Computed values

We ran r²SCAN+rVV10 on tetragonal Ca2BiAs2 (P4/mbm, #127) and found that its bulk modulus B is 55 GPa.

We ran r²SCAN on Ni6AgAl (P4/mmm) and found that its bulk modulus B is 188 GPa.

When tetragonal Sr5Sn3 (I4/mcm, #140) is calculated with r²SCAN, the bulk modulus B is 29 GPa.

We ran r²SCAN on orthorhombic Zr2TaNbGe2 (Immm, #71) and found that its bulk modulus B is 154 GPa.